Simulation summary

Q: What does hybrid DFT (HSE06) give for cadmium substituting for gallium in CaMg5Ga2 (Immm) (1-in-6 replacement)?
A: The density of states within about 0.4 eV of the Fermi level is 0.273 states/eV per atom.

Q: What does mBEEF give for LaIrAl6 (P4/mmm)?
A: The density of states within about 0.4 eV of the Fermi level is 0.302 states/eV per atom.

Task: estimate the hybrid DFT (HSE06) result for the neutral tin self-interstitial in SnSi4CGe4 (I-4m2) (50 atoms per supercell).
Answer: density of states within about 0.4 eV of the Fermi level 0.153 states/eV per atom

Q: What does hybrid DFT (HSE06) give for Sr substituting for Ca in Ca2PtNi3 (R-3m) (1 in 8)?
A: The density of states within about 0.4 eV of the Fermi level is 0.421 states/eV per atom.